[r²SCAN on HSE06 geometries] wurtzite GaN, scandium–manganese complex (ScGa–MnGa), charge 0, spin 2, about Cs symmetry, nucleus: Ga with 4 N at 1.94 to 1.95 Å, 3.28 Å from the atom with the most spin, mean of 2 alike (remark: the isotropic part lacks core polarization; in a test radical the isotropic part was over 25% off the all-electron value): Fermi contact term for ⁶⁹Ga = 14.5 MHz, ⁶⁹Ga anisotropic hyperfine parameter b (A∥ = a + 2b) = 0.73 MHz